Calculated properties

- Ca₃NS [C2/c]: DFT-r2SCAN electron mass (at 20° from [101]) 1.8 m_e, electron mass (along b) 2.8 m_e, electron mass (at 16° from [10−1]) 3.0 m_e
- RbTlFe₂I₈ [C2/m]: r²SCAN+U+rVV10 electron mass (at 7° from [10−1]) 14 m_e, electron mass (along b) 14 m_e, electron mass (at 21° from the normal to the ab plane) 17 m_e
- Rb₂NaNiF₆ [I4/mmm]: r²SCAN+U electron mass (in the ab plane) 3.5 m_e
- Tl2CrSnBr6 [P-1]: r²SCAN+U+rVV10 electron mass (along b) 1.2 m_e, electron mass (at 5° from a) 15 m_e
- Ba5Bi3 [P63/mcm]: r²SCAN+rVV10 electron mass (in the ab plane) 0.87 m_e, electron mass (along c) 0.37 m_e
- TlFe₂AuCl₈ [P1̄]: r²SCAN+U+rVV10 electron mass (at 14° from a) 22 m_e, electron mass (at 21° from [1−1−1]) 34 m_e
- SrFe(CO₃)₂ [P1̄]: r²SCAN+U electron mass (at 7° from b) 2.3 m_e, electron mass (at 9° from the normal to the bc plane) 3.7 m_e, electron mass (at 10° from c) 4.7 m_e